With SevenNet-l3i5 (machine-learned potential), we obtain for the (110) face of Fe<sub>3</sub>Co<sub>2</sub>Ni<sub>3</sub> [P4mm, #99] (film thickness 6.9 Å) a surface energy of 2.10 J/m².
Calculations on the (100) face of SrCaAg [I4mm, #107] (film thickness 9.5 Å) with PET-OMat-S (machine-learned potential) yield a surface energy of 0.50 J/m².
With vdW-DF-C09, we obtain for the (100) surface of BaMgAu2Ga [I-4m2] (6.6 Å film) (remark: doubtful: it includes the strain energy of another functional's geometry) a surface energy of 1.09 J/m².
With r²SCAN, we obtain for the (110) face of Pd<sub>4</sub>Te [P-42<sub>1</sub>c, #114] (film thickness 11.4 Å) a surface energy of 0.94 J/m².
Calculations on the (100) face of La<sub>3</sub>Pd<sub>2</sub>Si<sub>2</sub>N<sub>3</sub> [I4/mmm, #139] (film thickness 3.9 Å) with HSE06 (remark: doubtful: it includes the strain energy of another functional's geometry) yield a surface energy of 1.00 J/m².
Calculations on the (10-10) face of PtCu<sub>2</sub> [P-3m1, #164] (film thickness 11.6 Å) with HSE06 (remark: doubtful: it includes the strain energy of another functional's geometry) yield a surface energy of 1.80 J/m².
With HSEsol+SOC, we obtain for the (110) face of LaRhP [I4<sub>1</sub>md, #109] (film thickness 5.8 Å) (remark: doubtful: it includes the strain energy of another functional's geometry) a surface energy of 1.28 J/m².
Calculations on the (001) face of Fe<sub>2</sub>Pd<sub>6</sub>Ag [C2/m, #12] (film thickness 7.6 Å) with EAM (force field) yield a surface energy of 1.86 J/m².
Calculations on the (110) face of Ta<sub>5</sub>W [P4/mmm, #123] (film thickness 9.2 Å) with EAM (force field) yield a surface energy of 2.03 J/m².
With vdW-DF3-opt2, we obtain for the (110) face of MgYScAl [F-43m, #216] (film thickness 10.0 Å) (remark: doubtful: it includes the strain energy of another functional's geometry) a surface energy of 1.30 J/m².
With LDA, we obtain for the (010) surface of IrCo4Al5 [Cmmm] (10.1 Å film) (remark: doubtful: it includes the strain energy of another functional's geometry) a surface energy of 2.73 J/m².
With HSE06, we obtain for the (110) face of ZrPdIn<sub>2</sub> [Cmcm, #63] (film thickness 8.1 Å) (remark: doubtful: it includes the strain energy of another functional's geometry) a surface energy of 1.50 J/m².